Crystal, Space group, expt., Method, Result
TaSe2F, Imma, -, r2SCAN meta-GGA, mass per unit volume 5.782 g cm⁻³; mean NN distance 2.300 angstrom; length of lattice vector a 6.476 angstrom; lattice parameter b 10.01 angstrom; unit-cell parameter c 6.341 angstrom; mean Se-site bond distance (CN = 2) 2.445 angstrom
In₃BP₄, Amm2, -, HSE06 hybrid DFT, mass per unit volume 4.566 g cm⁻³; mean NN distance 2.270 angstrom; length of lattice vector a 3.928 angstrom; lattice parameter b 7.871 angstrom; unit-cell parameter c 11.27 angstrom; mean In-site bond distance (CN = 4) 2.519 angstrom
CdTa₃B₈, P6/mmm, -, DFT (PBEsol), mass per unit volume 10.51 g cm⁻³; mean NN distance 2.022 angstrom; length of lattice vector a 3.067 angstrom; unit-cell parameter c 14.39 angstrom; mean Cd-site bond distance (CN = 12) 2.870 angstrom
CaAlPO, P6₃mc, -, r2SCAN meta-GGA, mass per unit volume 2.699 g cm⁻³; mean NN distance 2.052 angstrom; length of lattice vector a 3.806 angstrom; unit-cell parameter c 11.19 angstrom; mean P-site bond distance (CN = 3) 2.364 angstrom
Ta₆NiPt, Pm3̄, -, r2SCAN meta-GGA, mass per unit volume 16.60 g cm⁻³; mean NN distance 2.625 angstrom; length of lattice vector a 5.117 angstrom; mean Pt–neighbor distance (12 nearest neighbors) 2.863 angstrom; mean Ni–neighbor distance (12 nearest neighbors) 2.858 angstrom
LaAg3In2, Cmmm, -, r2SCAN meta-GGA, mass per unit volume 8.450 g cm⁻³; mean NN distance 2.923 angstrom; length of lattice vector a 5.905 angstrom; lattice parameter b 9.813 angstrom; unit-cell parameter c 4.695 angstrom; mean In-site bond distance (CN = 8) 2.908 angstrom
NbPd, Pmma, -, r2SCAN meta-GGA, mass per unit volume 10.24 g cm⁻³; mean NN distance 2.791 angstrom; length of lattice vector a 4.581 angstrom; lattice parameter b 2.795 angstrom; unit-cell parameter c 5.047 angstrom; mean Pd-site bond distance (CN = 12) 2.834 angstrom
CaBeSe₂, I4̄2d, -, r2SCAN meta-GGA, mass per unit volume 3.874 g cm⁻³; mean NN distance 2.410 angstrom; length of lattice vector a 6.593 angstrom; unit-cell parameter c 8.166 angstrom; mean Ca-site bond distance (CN = 4) 2.905 angstrom
TaNSe, R-3m, -, r2SCAN+D3(BJ), mass per unit volume 9.175 g cm⁻³; mean NN distance 2.278 angstrom; length of lattice vector a 3.472 angstrom; unit-cell parameter c 28.50 angstrom; mean Se-site bond distance (CN = 3) 2.667 angstrom
Sr₈Co₃Ru, Pm3̄m, -, DFT (PBEsol), mass per unit volume 4.376 g cm⁻³; mean NN distance 3.093 angstrom; length of lattice vector a 7.189 angstrom; mean Co-site bond distance (CN = 8) 3.123 angstrom
Ag₂Sn, Cmcm, -, r2SCAN meta-GGA, mass per unit volume 9.197 g cm⁻³; mean NN distance 2.902 angstrom; length of lattice vector a 8.894 angstrom; lattice parameter b 5.677 angstrom; unit-cell parameter c 4.784 angstrom; mean Sn-site bond distance (CN = 12) 3.113 angstrom
TiZrCu, I4mm, -, r2SCAN meta-GGA, mass per unit volume 6.517 g cm⁻³; mean NN distance 2.723 angstrom; length of lattice vector a 3.077 angstrom; unit-cell parameter c 10.91 angstrom; mean Zr-site bond distance (CN = 10) 2.978 angstrom
Ge6S2Te3Se, Cm, -, DFT (PBEsol), mass per unit volume 5.702 g cm⁻³; mean NN distance 2.631 angstrom; length of lattice vector a 20.56 angstrom; lattice parameter b 4.005 angstrom; unit-cell parameter c 7.205 angstrom; conventional-cell β 109.2 °
Sb₂O₃, P31c, "Sb2O3 (valentinite, Pccn): density = 5.67 g/cm³", r2SCAN meta-GGA, mass per unit volume 6.030 g cm⁻³; mean NN distance 1.988 angstrom; length of lattice vector a 7.900 angstrom; unit-cell parameter c 5.942 angstrom; average distance from the Sb site to its first coordination shell 2.239 angstrom
Ba₂BiSbO₅, P2₁, -, r2SCAN meta-GGA, mass per unit volume 6.904 g cm⁻³; mean NN distance 2.153 angstrom; length of lattice vector a 5.990 angstrom; lattice parameter b 7.584 angstrom; unit-cell parameter c 7.330 angstrom; conventional-cell β 98.05 °
Ta₆Zn₂GaAl₃, C2, -, r2SCAN meta-GGA, mass per unit volume 11.64 g cm⁻³; mean NN distance 2.626 angstrom; length of lattice vector a 8.852 angstrom; lattice parameter b 10.52 angstrom; unit-cell parameter c 5.118 angstrom; conventional-cell β 125.1 °
PbHfO₃, Cm, -, DFT (PBEsol), mass per unit volume 10.23 g cm⁻³; mean NN distance 2.110 angstrom; length of lattice vector a 8.269 angstrom; lattice parameter b 8.192 angstrom; unit-cell parameter c 4.157 angstrom; conventional-cell β 90.57 °
Cu₂CrAlO₄, C2/m, -, DFT (PBEsol), mass per unit volume 5.509 g cm⁻³; mean NN distance 1.863 angstrom; length of lattice vector a 4.927 angstrom; lattice parameter b 2.899 angstrom; unit-cell parameter c 11.40 angstrom; conventional-cell β 90.40 °
Li₃NbO₄, I4̄2m, -, r2SCAN meta-GGA, mass per unit volume 3.260 g cm⁻³; mean NN distance 1.900 angstrom; length of lattice vector a 4.509 angstrom; unit-cell parameter c 8.907 angstrom; mean Nb-site bond distance (CN = 4) 1.854 angstrom
V4NbGe4, I4/m, -, r2SCAN meta-GGA, mass per unit volume 7.089 g cm⁻³; mean NN distance 2.478 angstrom; length of lattice vector a 7.488 angstrom; unit-cell parameter c 4.906 angstrom; mean Ge-site bond distance (CN = 6) 2.599 angstrom
SnNb4Ge5, R3m, -, r2SCAN meta-GGA, mass per unit volume 7.321 g cm⁻³; mean NN distance 2.690 angstrom; length of lattice vector a 4.333 angstrom; unit-cell parameter c 35.72 angstrom; mean Nb-site bond distance (CN = 4) 2.691 angstrom
In2AlGaTe4, Cm, -, HSE06 hybrid DFT, mass per unit volume 5.365 g cm⁻³; mean NN distance 2.768 angstrom; length of lattice vector a 6.901 angstrom; lattice parameter b 12.61 angstrom; unit-cell parameter c 6.862 angstrom; conventional-cell β 119.9 °
CuBO2, I-42d, -, DFT (PBEsol), mass per unit volume 5.534 g cm⁻³; mean NN distance 1.644 angstrom; length of lattice vector a 4.303 angstrom; unit-cell parameter c 6.894 angstrom; mean O-site bond distance (CN = 2) 1.494 angstrom
Mo₆PtCu, Pm3̄, -, DFT (PBEsol), mass per unit volume 11.68 g cm⁻³; mean NN distance 2.502 angstrom; length of lattice vector a 4.913 angstrom; mean Cu-site bond distance (CN = 12) 2.739 angstrom
TlSnF3, R-3, -, rVV10, mass per unit volume 6.236 g cm⁻³; mean NN distance 2.284 angstrom; length of lattice vector a 6.789 angstrom; unit-cell parameter c 15.21 angstrom; average distance from the F site to its first coordination shell 2.172 angstrom
Ti2Ni2Si, Immm, -, r2SCAN meta-GGA, mass per unit volume 5.976 g cm⁻³; mean NN distance 2.374 angstrom; length of lattice vector a 3.764 angstrom; lattice parameter b 4.773 angstrom; unit-cell parameter c 7.461 angstrom; mean Ti-site bond distance (CN = 15) 2.849 angstrom
AgCuAl₂Se₄, I4̄2m, -, r2SCAN meta-GGA, mass per unit volume 4.884 g cm⁻³; mean NN distance 2.443 angstrom; length of lattice vector a 5.592 angstrom; unit-cell parameter c 11.77 angstrom; mean Se-site bond distance (CN = 4) 2.467 angstrom
Cd3HgSeTe3, Pmm2, -, r2SCAN meta-GGA, mass per unit volume 6.175 g cm⁻³; mean NN distance 2.756 angstrom; length of lattice vector a 4.571 angstrom; lattice parameter b 9.142 angstrom; unit-cell parameter c 6.433 angstrom; mean Hg-site bond distance (CN = 4) 2.832 angstrom
Hf₄Sn₂Bi₃Sb₃, Fmm2, -, r2SCAN meta-GGA, mass per unit volume 10.77 g cm⁻³; mean NN distance 2.994 angstrom; length of lattice vector a 8.265 angstrom; lattice parameter b 8.268 angstrom; unit-cell parameter c 17.54 angstrom; mean Sb–neighbor distance (5 nearest neighbors) 3.071 angstrom
Sn2Pt2S6TeSe, Cm, -, r2SCAN+D3(BJ), mass per unit volume 6.315 g cm⁻³; mean NN distance 2.454 angstrom; length of lattice vector a 11.52 angstrom; lattice parameter b 7.387 angstrom; unit-cell parameter c 8.515 angstrom; conventional-cell β 131.8 °
Cd5SeTe4, R3m, -, r2SCAN meta-GGA, mass per unit volume 5.636 g cm⁻³; mean NN distance 2.782 angstrom; length of lattice vector a 4.580 angstrom; mean Cd-site bond distance (CN = 4) 2.805 angstrom
Ti₃Pt₃Ge₂C, I4̄m2, -, r2SCAN meta-GGA, mass per unit volume 9.936 g cm⁻³; mean NN distance 2.487 angstrom; length of lattice vector a 4.188 angstrom; unit-cell parameter c 16.88 angstrom; mean C-site bond distance (CN = 4) 2.463 angstrom